[r²SCAN] MgBaO2 in Pnma, no. 62, (001) surface plane, film thickness 12.0 Å: E_vac − E_VBM = 5.04 eV
[HSE] W2ZrO8, 2D sheet: E_vac − E_VBM = 10.12 eV
[r²SCAN] ordered Mg0.2Cd0.8O in I-4, no. 82, (100) surface plane, film thickness 11.8 Å: E_vac − E_VBM = 5.81 eV
[LDA] ordered Mg0.5Zn0.5S in Pnma, no. 62, (010) surface plane, film thickness 9.1 Å: E_vac − E_VBM = 6.15 eV
[HSE] Cs3Rb2I5 in C2/m, (100) surface, 15.3 Å film: E_vac − E_VBM = 5.51 eV
[GGA-PBEsol] SrRa2Po3 in P-3m1, no. 164, (10-10) surface plane, film thickness 13.1 Å (remark: doubtful: the cell's symmetry or starting geometry may have kept it from a lower structure): E_vac − E_VBM = 3.76 eV
[rVV10] SbGaTe3 in P21/m, no. 11, 2D sheet, 1 monolayer: E_vac − E_VBM = 4.97 eV
[HSE] NaLi2AgI4 in I-42m, (100) surface, 6.6 Å film: E_vac − E_VBM = 6.52 eV
[PBEsol+D3] 2H-SnS2 in P-3m1, no. 164, 2D sheet, N = 2 layers: E_vac − E_VBM = 6.53 eV; vs observed: SnS2 (P-3m1): ionisation energy = 6.54 eV
[GGA-PBEsol] K2NiF4-type Ca2SiO4, (100) surface plane, film thickness 5.3 Å: E_vac − E_VBM = 3.98 eV
[HSE] Au2TlRbI4 in I222, no. 23, (001) surface plane, film thickness 13.0 Å: E_vac − E_VBM = 6.68 eV
[r2SCAN+D3(BJ)] In3BiTe6 in P21/m, no. 11, 2D sheet, N = 2 layers: E_vac − E_VBM = 4.57 eV
[GGA-PBEsol] AsP3, Te(As) in a sheet, 1/12 substitution (remark: doubtful): E_vac − E_VBM = 4.76 eV
[r²SCAN] Zn2Mg2S3Te in Cm, no. 8, (010) surface plane, film thickness 4.0 Å: E_vac − E_VBM = 6.46 eV
[HSE06+D3] CuC4NH3I in P-1, no. 2, 2D sheet, N = 2 layers: E_vac − E_VBM = 5.10 eV
[WC] ordered Sr0.8Ca0.2O in I4/m, no. 87, (001) surface plane, film thickness 7.6 Å: E_vac − E_VBM = 3.13 eV